Computed values

Calculations on B1 MgTe with AM05 yield a mean electron mass of 0.21 electron masses.
With r2SCAN, we obtain for ZnSn4S5 (I4/mmm) (remark: doubtful: the gap is so narrow that the bands may be inverted) a mean electron mass of 0.26 electron masses.
Calculations on HgRb2F4 (I4/mmm) (at 0.5 GPa) with r2SCAN yield a mean electron mass of 0.62 electron masses.
Calculations on TiSiO4 (C2221) (on the lattice of GeSiO4) with PBE yield a mean electron mass of 2.74 electron masses.